First-principles data

Task: estimate the r2SCAN+U+rVV10 result for Cs3Mn2InCl9 (P-3m1).
Answer: heat of formation -1.9 eV atom⁻¹